Computed values

Within N12, the (110) facet of Hf<sub>4</sub>PdCu (space group P4/mmm) (6.7 Å film) is found to have an E<sub>vac</sub> − E<sub>F</sub> of 3.6 eV. The (110) facet of brannerite (UTi<sub>2</sub>O<sub>6</sub>) (13.7 Å film) was studied in PBEsol, where its specific surface energy equals 0.9 J/m². Within r2SCAN, a V<sub>Nb</sub> (q = 0) center (site 4 of 5) in Nb<sub>10</sub>Mo (space group C2/m) (33-atom cell) is found to have an average outward displacement of the defect's nearest neighbors of -0.034 angstrom and a maximum change in position of a host atom of 0.228 angstrom. Within PBEsol, a Si<sub>As</sub> center in BaTaRuAs<sub>2</sub> (space group I-4m2) (1 in 10) is found to have an electronic density of states near the Fermi level (within about 0.4 eV) of 0.516 states/eV per atom. Within PBEsol, Mg<sub>6</sub>Ga<sub>5</sub>Al (space group Immm) is found to have a volume of 18 A^3/atom. Within LDA, the (100) facet of Ru<sub>2</sub>CuAl<sub>3</sub> (space group P4/nmm) (10.6 Å film) is found to have a calculated E<sub>gap</sub> of 0.0 eV. Within HISS, the (100) surface of LaPtAlSi2 (space group I4mm) (10.9 Å film) (remark: doubtful: it includes the strain energy of another functional's geometry) is found to have a specific surface energy of 1.1 J/m². Within HSE06, an ultrathin sheet of Bi<sub>2</sub>Sb<sub>2</sub>Se<sub>3</sub>Te<sub>3</sub> is found to have a calculated largest eigenvalue gap in the neighborhood of the Fermi level of 0.864 eV and a calculated electronic gap between occupied and empty levels of 0.864 eV. A (100) surface slab of Sr<sub>2</sub>IrO<sub>3</sub> (about 7 Å thick (on the ordered crystal's own axes), with Cu for the outermost Ir) was studied in PBEsol (remark: doubtful), where its E<sub>vac</sub> − E<sub>F</sub> equals 2.5 eV. CsLuTe<sub>2</sub> (space group P6<sub>3</sub>/mmc) was studied in PBEsol, where its bulk modulus B equals 30 GPa. Within r2SCAN, a Ga<sub>Cu</sub> (q = 0) center (site 2 of 2) in Cu<sub>6</sub>InGa (space group P-6m2) (24-atom cell) is found to have an average outward displacement of the defect's nearest neighbors of 0.029 angstrom and a maximum change in position of a host atom of 0.103 angstrom. Within PBEsol, an Ir<sub>Sn</sub> center in chalcopyrite ZnSnAs<sub>2</sub> (space group I-42d) (25% Ir) is found to have a calculated electronic gap between occupied and empty levels of 0.000 eV.